Calculated properties

When trigonal KIrTe2 [P-3m1] is calculated with HSE06, the calculated energy band gap is 1.55 eV.